DFT results

formula  space group  case  functional  remark  result
Nb<sub>4</sub>SeTe<sub>7</sub>  Pm  -  PBE+D3(BJ)  -  density of states within about 0.4 eV of the Fermi level 0.544 states/eV per atom
Au2AgInSn4  Pmn21  at 0.5 GPa  PBEsol+SOC  -  density of states within about 0.4 eV of the Fermi level 0.430 states/eV per atom
Pd2Se3S  P21  -1% uniaxial strain along [010]  DFT (LDA)  doubtful  density of states within about 0.4 eV of the Fermi level 0.209 states/eV per atom
LiZnC<sub>12</sub>  P6/mmm  at the lattice parameters of LiMgC<sub>12</sub>  DFT (LDA)  -  density of states within about 0.4 eV of the Fermi level 0.176 states/eV per atom
Th2P2SeS  P21/m  -  DFT (r2SCAN)  -  density of states within about 0.4 eV of the Fermi level 0.220 states/eV per atom
Ba<sub>3</sub>Au<sub>2</sub>  R-3  +1% (0001) biaxial strain  r2SCAN+SOC  -  density of states within about 0.4 eV of the Fermi level 0.826 states/eV per atom
Ti2C  Fd-3m  -1% biaxial strain in the (001) plane  DFT-PBE  -  density of states within about 0.4 eV of the Fermi level 0.548 states/eV per atom; energy relative to the unstrained cell 1.715 meV/atom; mean in-plane stress, positive in tension -2.001 GPa
Ge<sub>2</sub>Sc<sub>2</sub>Te<sub>5</sub>  P-3m1  P-3m1 atomic arrangement with 14% mixed pairs  SCAN  -  density of states within about 0.4 eV of the Fermi level 0.193 states/eV per atom
hexagonal copper(II) selenide  -  initialized in the P63/mmc phase  DFT-PBE  -  density of states within about 0.4 eV of the Fermi level 0.363 states/eV per atom
Ag<sub>6</sub>SbAsO<sub>8</sub>  P23  -  DFT (r2SCAN)  -  density of states within about 0.4 eV of the Fermi level 0.331 states/eV per atom
CsMoF3  Pm-3m  -  DFT-PBEsol  doubtful  density of states within about 0.4 eV of the Fermi level 0.886 states/eV per atom
W4Se3Te5  Pm  +0.5% biaxial strain in the (001) plane  DFT (r2SCAN)  -  density of states within about 0.4 eV of the Fermi level 0.220 states/eV per atom
HfZrV<sub>2</sub>S<sub>8</sub>  P2/m  FM  r2SCAN+rVV10  -  density of states within about 0.4 eV of the Fermi level 0.395 states/eV per atom; spin polarisation near the Fermi level 85.06 %; largest spin moment on one atom 1.245 μB
TaRu<sub>11</sub>  R32  -  DFT-PBE  -  density of states within about 0.4 eV of the Fermi level 0.953 states/eV per atom
Ta<sub>3</sub>NbC<sub>4</sub>  Cmmm  -  revPBE  -  density of states within about 0.4 eV of the Fermi level 0.314 states/eV per atom
GaMn  P4/mmm  on the lattice of NiMn  DFT-PBEsol  -  density of states within about 0.4 eV of the Fermi level 1.233 states/eV per atom; largest spin moment on one atom 1.060 μB
Pt<sub>3</sub>CoSi<sub>4</sub>  P2<sub>1</sub>/m  -  DFT-PBEsol  -  density of states within about 0.4 eV of the Fermi level 0.251 states/eV per atom
WTaO4  Pmn21  at 12 GPa  DFT-PBEsol  -  density of states within about 0.4 eV of the Fermi level 0.209 states/eV per atom; enthalpy relative to the I-4m2 structure 0.890 meV/atom
tungsten trisulfide  I4/mcm  P = 3 GPa  rev-vdW-DF2  -  density of states within about 0.4 eV of the Fermi level 0.267 states/eV per atom; enthalpy relative to the P4/nmm structure -324.3 meV/atom
Ti4Ni4GeSi3  Pm  at 8 GPa  DFT-PBEsol  -  density of states within about 0.4 eV of the Fermi level 0.500 states/eV per atom
Janus PtSSe  -  P3m1 atomic arrangement with 50% mixed pairs  DFT (LDA)  doubtful  density of states within about 0.4 eV of the Fermi level 0.208 states/eV per atom
Zr<sub>4</sub>Cr<sub>2</sub>C<sub>3</sub>N<sub>3</sub>  P4mm  antiferromagnetic order between adjacent (100) planes  DFT (LDA)  doubtful: the run may have ended in a false, metastable or unconverged electronic or spin state  density of states within about 0.4 eV of the Fermi level 0.745 states/eV per atom; largest spin moment on one atom 0.000 μB
CrMnCuGa  P4mm  at 12 GPa  DFT-PBEsol  -  density of states within about 0.4 eV of the Fermi level 0.503 states/eV per atom; largest spin moment on one atom 3.000 μB
Zr<sub>4</sub>Ti<sub>2</sub>NbMoSi<sub>8</sub>  Cm  -2.4% [010] uniaxial strain  rSCAN  -  density of states within about 0.4 eV of the Fermi level 0.454 states/eV per atom